EuAl2Cl8 in P2/c was studied in r2SCAN+rVV10 shifted to the HSE06 gap, where its onset of direct absorption at 1 per μm equals 4.27 eV, its calculated onset above band gap equals 0.28 eV, its onset of direct absorption at 10 per μm equals 8.94 eV, its direct absorption at 589 nm equals 0.00 per μm and its efficiency of an ideal solar cell 0.5 μm thick by direct absorption equals 0.0 %.
Within r2SCAN+rVV10 shifted to the HSE06 gap, K₄FrI₅ in Immm is found to have an onset of direct absorption at 1 per μm of 4.84 eV, a calculated onset above band gap of 0.03 eV, an onset of direct absorption at 10 per μm of 5.62 eV, a direct absorption at 589 nm of 0.00 per μm and an efficiency of an ideal solar cell 0.5 μm thick by direct absorption of 0.0 %.